Calculated properties

We ran r2SCAN+D3(BJ) on C10Cl4N4S4 (#14) (remark: doubtful) and found that its CBM effective mass is 4.46 m0.